We ran PBEsol on HSE06 geometries on Rh on the Ge site in rutile GeO2 (charge +1, spin 1, about D2h symmetry, nucleus: Rh with 6 O at 1.91 to 1.92 Å, part of the defect and with the most spin) (remark: transition-metal guests' couplings missed their lab check; the orbital term is left out, and may be large) and found that its Fermi contact hyperfine coupling of ¹⁰³Rh is 23.1 MHz and its anisotropic ¹⁰³Rh hyperfine constant b (A∥ = a + 2b) is -8.91 MHz.